Crystal & Symmetry & Case & Theory & Remark & Surface binding energy per adsorbed O atom with respect to ½ O2 (negative if favourable, not ZPE-corrected) [eV] \\
\hline
tetragonal tantalum arsenide & I41md, No. 109 & freestanding 1.17 nm (001) film, non-symmetric slab, 8 layers of atoms, tantalum-terminated upper face decorated with ordered oxygen adatoms at an areal density of 8.4 nm⁻² & r²SCAN & not checked against measurements; for the clean film: magnetic here, unlike the bulk, perhaps spuriously & -4.77 \\
cubic ruthenium aluminide & Pm-3m, No. 221 & freestanding 1.12 nm (111) film, 13 atomic layers thick, Al-terminated top and bottom, top side covered with 6.5 ordered O adatoms per nm² & RPBE on rescaled r²SCAN geometries & not checked against measurements & -2.41 \\